Computed values

Calculations on cymene adsorbed on Ru(10-11) (cymene: p-cymene) with rev-vdW-DF2 yield a ΔE_ZPE,ads of -0.09 eV, a Bader charge on the adsorbate (net) of -0.34 e, a work function shift on adsorption at 1 adsorbate per 1.59 nm² of -0.92 eV and an upper end of the adsorbate's harmonic vibrational spectrum of 3052 cm-1. With HSE06 (partly with r2SCAN force constants) + T-matrix and Boltzmann transport, we obtain for platinum incorporated on the indium sublattice (PtIn) in ZnInGaO4 (IGZO) [R3m, no. 160] (single-mode RTA at T = 300 K, ordered approximant, net defect charge +1 e, 1×10²⁶ defects/m³, e-ph scattering omitted) (remark: the same calculation in r2SCAN missed its lab check on dopants that give free carriers; the defect's scattering is probably a little low; the real, disordered material conducts heat much less well) a frequency below which phonons contribute 50% of κL of 1.7 THz and a cutoff phonon mean free path for 50% accumulation of κ_lat of 190 nm. Calculations on the reaction Mo(EtCp)2* → Mo(EtCp)* + (EtCp)* on Mo(110) with harmonic transition-state theory on rev-vdW-DF2 (remark: this method missed its lab check on barriers) yield a log10 of the forward rate coefficient in s⁻¹ at 200 °C of 7.2, a log10 of the forward rate coefficient in s⁻¹ at 300 °C of 8.2, a log10 of the forward rate coefficient in s⁻¹ at 400 °C of 9.0 and a lg(k_rev/s⁻¹) at 300 °C, site-normalised, unit coverages of 8.0. Calculations on the reaction [C4H9O3P]H* + HfCp2Me2 → [C4H9O3P]Hf(C5H5)2Me* + CH4 (HfCp2Me2 = bis(cyclopentadienyl)dimethylhafnium) at a full inhibitor layer of butylphosphonic acid (bound by BuPO3H2 + OH* → PC4H10O3* + H2O; 3.4 per nm²), less one molecule per cell, on amorphous SiO2 with 4.1 OH per nm² (1.45 nm² cell, gas at 10 Pa) with transition-state theory on r2SCAN+rVV10 (remark: not checked against measurements; one patch of a glass that a learned potential made; the slab has a lower form; with estimated vibrations) yield an Arrhenius Ea of the reaction from the adsorbed state at 250 °C of 0.64 eV, a log10 of the forward prefactor in s⁻¹ at 250 °C, with the adsorbed state as the initial state of 11.7, a lg(k/s⁻¹) for the reaction starting from the adsorbed state, 250 °C of 5.5, a log10 of the backward rate constant (s⁻¹) at 250 °C of -16.2, an Arrhenius activation energy of the gaseous product's desorption step, 250 °C of 0.17 eV and a log10(A_des / s⁻¹) for the gaseous product at 250 °C of 12.6. Calculations on a free-standing (-111) slab of monoclinic (P21/c) HfO2 with 5 cation layers (-1.5% equibiaxial strain, adsorbate-free) with r2SCAN+rVV10 (remark: not checked against measurements) yield a bulk stress σxx at the same strain (x along the 6.59 Å in-plane cell edge, tension positive) of -6.72 GPa, a bulk stress σyy at the same strain (y in-plane and perpendicular to the 6.59 Å cell edge, tension positive) of -7.86 GPa, a magnitude of the in-plane shearing stress parallel to the cell's 6.59 Å side in a bulk crystal under identical strain of 0.92 GPa, an in-plane surface stress τ in the direction of the 6.59 Å cell vector (positive in tension) of 3.83 N/m, a surface stress ⊥ 6.59 Å cell edge (+ tensile, − compressive) of 2.48 N/m and a surface shear stress magnitude along the 6.59 Å cell vector of 0.13 N/m. With TASK, we obtain for hydrogen interstitial close to the amorphous SiO2/amorphous InGaZnO4 interface (site in a-InGaZnO4 at 1.9 Å from interface no. 2, coordinated by 1 O in the +1 state and by 1 O in the -1 state) (remark: one site in one model; shallow levels aren't counted; the H stays a proton, with its electrons on the stack's own atoms) a thermodynamically stable charge state with EF at the valence band maximum of amorphous InGaZnO4 of 1 e and a defect charge state with the Fermi level at the conduction band edge of amorphous InGaZnO4 of -1 e. Calculations on the gas-phase dissociation InMe2(nBu)⁺ → InMe2 + nBu⁺ (rearranged) with ωB97M-V//ωB97X-D3(BJ) (remark: not checked against measurements) yield an E_diss at 0 K of 2.03 eV. With transition-state theory with Eckart tunneling on PW6B95-D3(BJ)//ωB97X-D3(BJ), we obtain for the gas-phase silylation Ti(N(CH3)2)3Cp + SiH4 → Ti(N(CH3)2)2(SiH3)Cp + HN(CH3)2 (remark: not checked against measurements) a log₁₀ of the rate coefficient in cm³ molecule⁻¹ s⁻¹ at 100 °C in the high-pressure limit of -30.2, a log₁₀ of the rate coefficient in cm³ molecule⁻¹ s⁻¹ at 200 °C in the high-pressure limit of -26.7, a log₁₀ of the rate coefficient in cm³ molecule⁻¹ s⁻¹ at 300 °C in the high-pressure limit of -24.4 and a log₁₀ of the rate coefficient in cm³ molecule⁻¹ s⁻¹ at 400 °C in the high-pressure limit of -22.7. With r2SCAN+rVV10, we obtain for the reaction O-H* + MoCl5 → O-MoCl4* + HCl at a full inhibitor layer of trichloro(propyl)silane (bound by Si(nPr)Cl3 + H* → SiC3H7Cl2* + HCl; 2.7 per nm²), less one molecule per cell, on OH-terminated amorphous Al2O3 (7.2 OH nm⁻²) (surface cell area 1.11 nm²) (remark: not checked against measurements; one patch of a glass that a learned potential made; the slab has a lower form) a transition-state energy relative to the separated reactants of -0.29 eV, a transition-state energy relative to the adsorbed state of 1.09 eV, a ΔETS, inhibited minus uninhibited surface, each at its best site of 1.03 eV, a reaction energy to the adsorbed products, relative to the separated reactants of -1.00 eV and a reaction energy including product desorption, relative to the separated reactants of -0.94 eV. With DFT-PBEsol, we obtain for Ag impurity at the Σ9 (221)[1-10] symmetric tilt grain boundary in face-centered cubic Cu (one segregated atom for every 0.77 nm² of boundary) (remark: only its sign in r2SCAN was checked against measurements) a Rice-Wang change in work of separation per solute atom, solute at its most stable site on either fracture surface (negative if embrittling) of -0.47 eV. With ωB97M-V//ωB97X-D3(BJ), we obtain for the product complex of the gas-phase protolysis Ti(N(CH3)2)4 + N2H4 → Ti(N(CH3)2)3(NH2NH) + HN(CH3)2 (singlet state) (remark: not checked against measurements) a H(298 K) − ΣH(free reactants, 298 K) of -45.1 kJ/mol. Calculations on the etch step (*Ge)2SiCl2 + Cl(g) → (*Ge)SiCl3 + *Ge• (Cl• breaking the Si-Ge back bond, from the Si side; once the site has reacted with 1 Cl2; Ge in place of two of the site's Si neighbours) on Si(100) 2×1 with both atoms of every dimer bearing one Cl (1.18 nm² supercell) with HSE06-D3(BJ)//r2SCAN+rVV10 with a CCSD(T) cluster correction (remark: not checked against measurements; includes the strain of a crowded layer; the path was followed in a higher electronic state; without the halogen atom's spin-orbit coupling) yield a product energy with respect to the separated reactants of -2.56 eV. Calculations on gaseous CF3C(O)CCOH with PBE0-D3(BJ) yield an electric dipole moment of 4.83 D, a HOMO energy (E_HOMO) of -8.46 eV, a computed HOMO-LUMO gap (E_LUMO − E_HOMO) of 6.30 eV, a ZPVE of 127.2 kJ/mol and a standard molar entropy S°_m(298 K) of 383 J/(mol K). Calculations on an isolated neutral Ti–As atom pair (state: lowest found, energy reference: free atoms) with scalar-relativistic LDA (remark: not checked against measurements) yield an interatomic potential at 0.25 Å of 7848.9 eV, an interatomic potential at 0.3 Å of 5097.4 eV, an interatomic potential at 0.35 Å of 3505.3 eV, an interatomic potential at 0.4 Å of 2494.8 eV, an interatomic potential at 0.45 Å of 1741.6 eV and an interatomic potential at 0.5 Å of 1239.7 eV. Calculations on HfF4 + CH3 → HfF3 + CH3F (abstraction, gas phase) with ωB97X-D3(BJ) yield an entropy of activation at 298 K with respect to the free reactants (doublet channel, 1 bar standard state) of -103.4 J/(mol K) and a zero-point energy correction to the activation enthalpy from separated reactants (doublet pathway) of 13.4 kJ/mol. With TASK on r2SCAN geometries, we obtain for 4H-SiC (space group P6₃mc) in which Te replaces 2.08% of the C atoms (1.0×10²¹ cm⁻³) (periodic array of neutral dopants, site beside 4 Si (hexagonal), at the undoped r2SCAN lattice, site symmetry m, no spin-orbit coupling) (remark: not checked against measurements; another form is close in energy, and other methods may prefer it; the conduction band edge is ill-defined) a shift of the lowest split CBM level upon doping of -1.220 eV, a spectral weight of the lowest level formed by splitting of the conduction band edge Ec of 15 %, a ΔE of the second-lowest split CBM level (doped minus undoped) of -0.129 eV, a spectral weight (split conduction band edge, 2nd-lowest level) of 14 %, a doping-induced shift of the third-lowest CBM sublevel of -0.018 eV and a spectral weight of the third-lowest level into which the conduction band edge splits of 60 %. With PBEsol (partly with r2SCAN force constants) + T-matrix and Boltzmann transport, we obtain for a boron interstitial defect (B_i) in MgO (magnesium monoxide) [Fm-3m, no. 225] (charge state +3, free-carrier scattering neglected, defect concentration 1 × 10²⁰ cm⁻³) (remark: the same calculation in r2SCAN missed its lab check on dopants that give free carriers; the defect's scattering is probably a little low) a 300 K lattice thermal conductivity with phonon MFPs boundary-limited to 20 nm of 14.1 W/m·K, a 300 K lattice thermal conductivity with phonon MFPs boundary-limited to 100 nm of 20.7 W/m·K and a 300 K lattice thermal conductivity with phonon MFPs boundary-limited to 1000 nm of 27.6 W/m·K. Calculations on gaseous InO (name: indium monoxide) with ωB97M-V without VV10//ωB97X-D3(BJ) yield a dipole moment of 2.94 D. Calculations on a freestanding (100) thin film (t = 1.83 nm) of ZrN (zirconium(III) nitride) [Fm-3m, no. 225] (8-atomic-layer film with current flowing along [011] at 300 K) with RPBE on rescaled r2SCAN geometries (remark: not checked against measurements) yield a conductance per unit width in the ballistic limit (Fermi energy shifted by -0.2 eV) of 22.4 G₀/nm, a conductance per unit width in the ballistic limit (Fermi energy shifted by -0.1 eV) of 23.0 G₀/nm, a conductance per unit width in the ballistic limit (Fermi energy shifted by +0.1 eV) of 24.3 G₀/nm and a conductance per unit width in the ballistic limit (Fermi energy shifted by +0.2 eV) of 25.4 G₀/nm. Calculations on a freestanding (10-10) thin film (t = 0.35 nm) of VSi2 (vanadium disilicide) [P6_222, no. 180] (5-atomic-layer slab with two Si-terminated surfaces, each cleaved 0.64 Å above the underlying Si layer) with DFT-r2SCAN (remark: magnetic here, unlike the bulk, perhaps spuriously; functionals differ widely on its moments) yield a N(EF) of 0.446 states/(eV atom).